Calculated properties

Within r2SCAN+rVV10, As2 Au2 Hg1 (space group No. 63) is found to have a formation energy with respect to competing phases of 25 meV per atom. Within r2SCAN meta-GGA, Fe4 Mo1 Sn1 Ti2 (space group No. 123) is found to have a modulus of elasticity in shear of 79 GPa and a Young's modulus E of 197 GPa. Within r2SCAN meta-GGA, Sc2Mn3Al2B3 (space group C2/m) is found to have a theoretical bandgap energy of 0.00 eV. La1 O5 Ti1 Y1 (space group No. 62) was studied in r2SCAN meta-GGA, where its theoretical bandgap energy equals 3.20 eV. Li9Ca2AlNF13 (space group I4/mmm) was studied in HSE06 hybrid DFT, where its Heyd–Scuseria–Ernzerhof (HSE06) bulk modulus B equals 80 GPa, its HSE06 shear modulus G equals 52 GPa and its Young's modulus calculated with HSE06 equals 128 GPa. Within r2SCAN+U, Co1 Mn1 O4 Zn2 (space group No. 156) is found to have an incompressibility of 139 GPa. Cu1 Mn1 Pt1 (space group No. 25) was studied in r2SCAN meta-GGA (remark: the magnetic order is undecided), where its magnetic moment per atom equals 0.00 Bohr magnetons per atom. MgMoO (space group P21/m) was studied in r2SCAN meta-GGA, where its magnetic moment per atom equals 0.00 Bohr magnetons per atom. Fe1 N1 Ti3 (space group No. 221) was studied in DFT (PBEsol), where its modulus of elasticity in shear equals 104 GPa and its Young's modulus E equals 262 GPa. Cd1 Sb4 Sn2 Zn1 (space group No. 7) was studied in r2SCAN+rVV10, where its mass per unit volume equals 5.72 g cm⁻³, its formation energy with respect to competing phases equals 7 meV per atom, its cohesive energy equals 2.70 eV/atom and its electronic density of states at the Fermi level N(E_F) equals 0.00 per eV per atom. Within r2SCAN meta-GGA, Co1 Ge1 (space group No. 14) is found to have a maximum local magnetic moment of 0.59 μB, a saturation magnetisation μ_0M_s of 0.00 T, a magnitude of the spin polarization at the Fermi level of 0.00 % and an E(lowest non-FM order) − E(FM) of -6 meV per magnetic atom. ScFeOs2 (space group Fm-3m) was studied in r2SCAN meta-GGA, where its incompressibility equals 212 GPa. Within r2SCAN+rVV10, FeSc2Te4 (space group C2/m) is found to have a heat of formation of -1.02 eV/atom. Within DFT (PBEsol), Sb4 Zr5 (space group No. 193) is found to have a mass per unit volume of 8.09 g cm⁻³, a formation energy with respect to competing phases of 40 meV per atom and an electronic density of states at the Fermi level N(E_F) of 0.69 per eV per atom. Be1 Mg1 S2 (space group No. 62) was studied in r2SCAN+rVV10, where its heat of formation equals -1.34 eV/atom. B6 Fe12 Lu1 (space group No. 166) was studied in r2SCAN meta-GGA, where its mass per unit volume equals 7.70 g cm⁻³, its formation energy with respect to competing phases equals 98 meV per atom, its cohesive energy equals 5.31 eV/atom and its electronic density of states at the Fermi level N(E_F) equals 0.55 per eV per atom.